First-principles data

Formula; System; Theory; Remark; Ground-state Bader charge of Si [e]; Final-state Bader charge of Si, including the core-hole charge [e]; Adsorbate's uptake of Bader electrons in response to core ionisation (overstates the charge transfer)
bare Si(100), with buckled dimers (p(2×2)); "Si atom (in SiH3; bonded to 3 H, and to Si of the surface) of reacted SiH3Cl (split into SiH3 (on Si) and Cl (on Si)), coverage 0.85 per nm²"; r2SCAN on r2SCAN+rVV10 geometries; other products may be lower; 1.96; 0.87; 0.87
amorphous SiO2 with 4.1 OH per nm²; "Si atom (in C2H6ClSi; bonded to 2 C and Cl, and to O of the surface) of the adsorbed product of the step O-H* + SiMe3Cl → O-SiMe2Cl* + CH4, coverage 0.69 per nm²"; r2SCAN on r2SCAN+rVV10 geometries; "one small patch, and a learned potential made the glass; the surface is metastable, as it has a lower form; the product may have lower forms"; 2.92; 2.32; 0.21